Calculated properties

formula	symmetry	case	theory	remark	work function [eV]	expt.
CdMnTe2(10-10)	P-3m1	11.0 Å thick film	PBE	not the ground state	4.83	-
V2MnCoSb2(11-20)	R3m	4.1 Å thick film	PBE	doubtful	4.23	-
TiCrSe2(11-20)	P-3m1	5.4 Å thick film	LDA	-	4.42	-
HfTe2 (hafnium(IV) telluride)	P-3m1	nanosheet, layer count 1	r2SCAN	-	4.76	-
CsC8 (caesium graphite)	P6/mmm	(10-10) slab, 12.9 Å thick film	PBEsol	-	2.88	-
WC-type NbN	P-6m2	(11-20) surface, 7.4 Å film	r2SCAN	-	4.14	NbN (phase not stated): work function 3.92 eV
TiSnS4	P2/m	nanosheet, 2-layer slab	PBE	doubtful	6.36	-
Hf2GeSi3(100)	C2	8.8 Å thick film	PBE	-	4.02	-
LiFeP(100)	P4/nmm	3.7 Å thick film	PBEsol	-	4.05	-
FeB-type titanium monosilicide(001)	Pnma	9.9 Å thick film	PBE	-	4.08	-
LaZrBr2	R3m	nanosheet, 3-layer slab	PBE+D3(BJ)	doubtful	4.18	-
FeI2	P-3m1	sheet, 3 layers	r²SCAN+rVV10	not the ground state	5.01	-
MoRuN2(11-20)	P63/mmc	7.1 Å thick film	PBEsol	-	4.65	-
MoSe2 (molybdenum(IV) selenide)	-	phosphorus substitutional on selenium in a sheet, P doping level: 12.5%	PBEsol	doubtful	5.47	-
WRuO4(010)	Cmmm	6.8 Å thick film	PW91	-	5.34	-
1T-TiSe2	P-3m1	sheet, 4 layers	r²SCAN+D3(BJ)	-	5.46	-
VPt3(111)	Pm-3m	6.8 Å thick film	PBE	-	5.21	-
NaCl-type lanthanum monoantimonide(001)	-	12.9 Å thick film	PBE	-	3.92	-
CoCuSi2(010)	Pmc21	5.8 Å thick film	LDA	-	4.13	-
Ni2GeSi(010)	P21/m	3.4 Å thick film	PBE	-	4.54	-
NbSSe	-	nanosheet	PBEsol	doubtful	5.68	-
YNi2B2C (yttrium nickel borocarbide)	I4/mmm	(100) slab, 3.5 Å thick film	PBEsol	-	4.39	-
Ta2NbN3	P-62m	(10-10) surface, 4.4 Å film	PBE	-	4.23	-
Nb2Cr2CN(110)	P4mm	8.6 Å thick film	PBE	doubtful	4.10	-